Task: estimate the HSE06 hybrid DFT result for a defect pair of F incorporated on the O sublattice and the H interstitial in o-HfO<sub>2</sub> in Pca2<sub>1</sub> (charge -1, spin 1/2, on the O site with 3 Hf at a mean 2.10 Å, about C1 symmetry, nucleus: Hf with 6 O at 2.10 to 2.41 Å, 1 F at 2.13 Å and 1 H at 2.19 Å, 3.52 Å from the atom with the most spin) (remark: hardly checked against measurements for such a metal; this charge is never the stable one; the electron may be partly the host's own; the orbital term is left out, and may be large; the isotropic part lacks core polarization).
Answer: ¹⁷⁷Hf Fermi contact hyperfine interaction 71.9 MHz and ¹⁷⁷Hf anisotropic hyperfine parameter b (A∥ = a + 2b) 6.75 MHz